Formula  Symmetry  Method  Average bond length from Pt to its 4 closest atoms [Å]
PtAs2  C2/c  DFT (PBEsol)  2.422